crystal	symmetry	system	functional	remark	surface energy [J/m2]
RbC8(10-10) surface	P6/mmm, no. 191	d_slab = 12.9 Å	PBE	-	2.35
LiAuO(100) surface	I4/mmm, no. 139	d_slab = 13.8 Å	PBE	-	1.60
NbRu2Ti(110) surface	Fm-3m, no. 225	d_slab = 6.6 Å	r2SCAN	doubtful: it includes the strain energy of another functional's geometry	2.28
LaTaO4	I-4m2	(100) surface, 4.0 Å film	PBEsol	-	0.48
CaMn2Ge2	I4/mmm	(100) surface, 3.9 Å film	PBEsol	-	1.58
Cs2NaFeF6(110) surface	Fm-3m, no. 225	d_slab = 6.1 Å	MACE-MPA-0+D3(BJ) (machine-learned potential)	-	0.55
SrAl4	I4/mmm	(100) surface, 6.7 Å film	RPBE	doubtful: it includes the strain energy of another functional's geometry	0.74
Al3InAsSb3(11-20) surface	R3m, no. 160	d_slab = 13.0 Å	rev-vdW-DF2	doubtful: it includes the strain energy of another functional's geometry	0.92